Calculations on face-centered cubic nickel with revPBE yield a modulus of elasticity in shear (isotropic) of 91.5 GPa, an isotropic Young's modulus of 236 GPa, a polycrystalline Poisson's ratio ν of 0.287, an elastic constant C11 of 261 GPa, an elastic constant C12 of 146 GPa and an elastic constant C13 of 146 GPa. When it is measured, the shear modulus is 76 GPa (electroformed), the Young's modulus is 210 GPa (fcc), the Poisson's ratio is 0.31 (fcc, 298 K), the C11 is 250.8 GPa (single crystal, 298 K) and the C12 is 154.9 GPa (fcc, 298 K).